{"formula": "gas-phase ligand exchange between GeCl4 and In(CH3)3 to form GeCl3CH3 and In(CH3)2Cl", "xc": "ωB97X-D3(BJ)", "Ge-Cl distance (reacting bond in the first reactant) [Å]": 2.11, "Ge-Cl Mayer bond order (reacting bond in the first reactant)": 1.12, "Hirshfeld charge on the Ge in the first reactant [e]": 0.42, "In-C distance (reacting bond in the second reactant) [Å]": 2.15, "In-C Mayer bond order (reacting bond in the second reactant)": 1.03, "Hirshfeld charge on the In in the second reactant [e]": 0.60}
{"formula": "the transition state of the gas-phase ligand exchange MoO2Cl2 + GeH4 → MoH(O)2Cl + GeH3Cl", "case": "singlet path", "xc": "ωB97X-D3(BJ)", "Ge-Cl distance (forming bond) [Å]": 2.49, "Ge-Cl Mayer bond order (forming bond)": 0.48}
{"formula": "the transition state of the gas-phase ligand exchange GeH3Cl + AlH3 → GeH4 + AlH2Cl", "case": "singlet path", "xc": "ωB97X-D3(BJ)", "Ge-Cl distance (breaking bond) [Å]": 2.46, "Ge-Cl Mayer bond order (breaking bond)": 0.49, "Al-H distance (breaking bond) [Å]": 1.66, "Al-H Mayer bond order (breaking bond)": 0.52, "Ge-H distance (forming bond) [Å]": 1.86, "Ge-H Mayer bond order (forming bond)": 0.39}